Computed values

* InAl7N8 in Cm, Li on In's site, an ordered alloy: DFT-HSE06 distance from the Li atom to its nearest neighbour, N (charge -1) 1.93 Å, displacement of the Li atom from the lattice site (charge -1) 0.20 Å, distance from the Li atom to its nearest neighbour, N (charge -2) 1.99 Å, displacement of the Li atom from the lattice site (charge -2) 0.02 Å